Cu2Ni4NbTa in Pmm2, No. 25
functional: PET-OMat-S (machine-learned potential)
mixing enthalpy with respect to Pmmn NbNi2Cu and Pmmn TaNi2Cu: 0.201 meV atom⁻¹